Calculations on the reaction benzaldehyde → benzaldehyde* (bound by its C and its O) on amorphous HfO2 with 6.7 OH per nm² (1.19 nm² cell) with optB88-vdW//r²SCAN+rVV10 (remark: r2SCAN+rVV10 missed its lab check on barriers; one patch of a glass that a learned potential made) yield an activation barrier relative to the adsorbed state of 0.61 eV and a transition-state level, with the zero of energy at the separated reactants of -0.80 eV.
Calculations on HfO2 (polar orthorhombic, No. 29) doped with Ta on 3.12% of cation sites and N on 1.56% of anion sites (stress-free, one quasi-random Hf31TaO63N cell) with LDA (remark: not checked against measurements) yield a lattice parameter a of 5.180 Å, a unit-cell dimension along the b axis of 4.973 Å and a unit-cell edge c of 4.997 Å.